RbSiH2 in C2, +2% biaxial strain in the (100) plane, other dimensions held by MS0 => energy relative to the unstrained cell 1.245 meV/atom, mean in-plane stress, positive in tension 0.467 GPa
In3Ga2P4Sb in Cm, +1.5% shear strain between [100] and [010] by MACE-MPA-0 (machine-learned potential) => energy relative to the unstrained cell 0.432 meV/atom, shear stress 0.356 GPa
Zr3S2Se4 in R3, -1% uniaxial strain along [0001] by r2SCAN+D3(BJ) => energy relative to the unstrained cell 0.297 meV/atom, uniaxial stress, positive in tension -0.394 GPa
silica in C2, -2.4% biaxial strain in the (010) plane, other dimensions held by Tersoff (force field) => energy relative to the unstrained cell 8.735 meV/atom, mean in-plane stress, positive in tension -3.695 GPa
WNi2 in Immm, -1% biaxial strain in the (001) plane by SevenNet-0 (machine-learned potential) => energy relative to the unstrained cell 2.993 meV/atom, mean in-plane stress, positive in tension -3.804 GPa
MgCdZnO3 in P3m1, -1.5% biaxial strain in the (0001) plane, other dimensions held by DFT (PBEsol) => energy relative to the unstrained cell 5.106 meV/atom, mean in-plane stress, positive in tension -4.034 GPa
Tl2BaSn2Te4 in C2/m, +3% uniaxial strain along [010], other dimensions held by r2SCAN meta-GGA => energy relative to the unstrained cell 4.738 meV/atom, uniaxial stress, positive in tension 1.316 GPa
InGaTe3 in Cmc21, +3% uniaxial strain along [100] by r2SCAN+D3(BJ) => energy relative to the unstrained cell 4.976 meV/atom, uniaxial stress, positive in tension 1.601 GPa
AcHgO6I in P312, +3% biaxial strain in the (10-10) plane, other dimensions held by r2SCAN meta-GGA => energy relative to the unstrained cell 18.73 meV/atom, mean in-plane stress, positive in tension 5.941 GPa
Ruddlesden-Popper Ba2ZrO4, +6.75% shear strain between [110] and [001] by WC => energy relative to the unstrained cell 11.46 meV/atom, shear stress 3.286 GPa
Ca2VAsO7 in Cm, +0.5% uniaxial strain along [100] by r2SCAN meta-GGA => energy relative to the unstrained cell 0.121 meV/atom, uniaxial stress, positive in tension 0.542 GPa
AgInAt4 in I-4, -1.6% biaxial strain in the (001) plane by DFT (PBEsol) => energy relative to the unstrained cell 0.667 meV/atom, mean in-plane stress, positive in tension -0.171 GPa
CsPbInCl6 in P312, -1.6% uniaxial strain along [11-20] by MS1 => energy relative to the unstrained cell 0.310 meV/atom, uniaxial stress, positive in tension -0.141 GPa
CdHgZn2Se4 in P3m1, +4.5% shear strain between [11-20] and [1-100] by r2SCAN meta-GGA => energy relative to the unstrained cell 2.977 meV/atom, shear stress 0.818 GPa
Mg2Cd2ZnTe5 in R3m, +3.38% shear strain between [0001] and [1-100] by r2SCAN meta-GGA => energy relative to the unstrained cell 1.490 meV/atom, shear stress 0.421 GPa
wurtzite GaP in P63mc, -0.8% uniaxial strain along [11-20] by DFT (PBEsol) => energy relative to the unstrained cell 0.673 meV/atom, uniaxial stress, positive in tension -1.140 GPa
Hg3SSe2 in P3m1, -2.4% uniaxial strain along [11-20] by Stillinger-Weber (force field) => energy relative to the unstrained cell 2.850 meV/atom, uniaxial stress, positive in tension -1.389 GPa
epsilon-InSe in P-6m2, -1% uniaxial strain along [0001] by PET-MAD-S 1.6+D3(BJ) (machine-learned potential) => energy relative to the unstrained cell 0.320 meV/atom, uniaxial stress, positive in tension -0.365 GPa
1T-VTe2 in P-3m1, -3% biaxial strain in the (0001) plane by DFT-LDA (remark: doubtful) => energy relative to the unstrained cell 14.26 meV/atom, mean in-plane stress, positive in tension -3.119 GPa
InGa4P5 in R3m, +2% uniaxial strain along [0001] by r2SCAN meta-GGA => energy relative to the unstrained cell 4.171 meV/atom, uniaxial stress, positive in tension 3.126 GPa
antifluorite dicalcium germanide, -1.5% biaxial strain in the (001) plane by DFT (PBEsol) => energy relative to the unstrained cell 4.027 meV/atom, mean in-plane stress, positive in tension -1.451 GPa
GeSi2 in I-4m2, -3% biaxial strain in the (001) plane, other dimensions held by r2SCAN meta-GGA => energy relative to the unstrained cell 27.09 meV/atom, mean in-plane stress, positive in tension -7.283 GPa
CuHg2GaTe3S in Cm, +2.4% biaxial strain in the (001) plane by r2SCAN meta-GGA => energy relative to the unstrained cell 5.102 meV/atom, mean in-plane stress, positive in tension 1.153 GPa
chalcopyrite zinc tin antimonide, +1.5% biaxial strain in the (110) plane, other dimensions held by r2SCAN meta-GGA => energy relative to the unstrained cell 4.860 meV/atom, mean in-plane stress, positive in tension 1.557 GPa
MgZrIrIn in F-43m, -1.5% biaxial strain in the (001) plane by DFT (PBEsol) => energy relative to the unstrained cell 2.555 meV/atom, mean in-plane stress, positive in tension -1.444 GPa
Rb2SrCd2S4 in C2/m, -1% biaxial strain in the (001) plane by DFT (PBEsol) => energy relative to the unstrained cell 1.175 meV/atom, mean in-plane stress, positive in tension -0.688 GPa
CdZn3Se3Te in P3m1, +1.5% uniaxial strain along [11-20] by r2SCAN meta-GGA => energy relative to the unstrained cell 1.081 meV/atom, uniaxial stress, positive in tension 0.895 GPa
6H-silicon carbide in P63mc, +1% biaxial strain in the (10-10) plane by r2SCAN meta-GGA => energy relative to the unstrained cell 3.643 meV/atom, mean in-plane stress, positive in tension 5.559 GPa
Mg4ZnO5 in R-3m, -0.8% biaxial strain in the (0001) plane by r2SCAN meta-GGA => energy relative to the unstrained cell 1.692 meV/atom, mean in-plane stress, positive in tension -3.360 GPa
rock-salt lead selenide in Fm-3m, +4.5% shear strain between [110] and [001] by DFT-LDA => energy relative to the unstrained cell 2.535 meV/atom, shear stress 0.729 GPa
HfTiSi2S8 in I-4m2, -1.5% uniaxial strain along [100] by DFT (PBEsol) => energy relative to the unstrained cell 1.992 meV/atom, uniaxial stress, positive in tension -2.208 GPa
MoPtAl2 in P4/mmm, -2% biaxial strain in the (001) plane by PET-MAD-S 1.6 (machine-learned potential) => energy relative to the unstrained cell 11.77 meV/atom, mean in-plane stress, positive in tension -7.065 GPa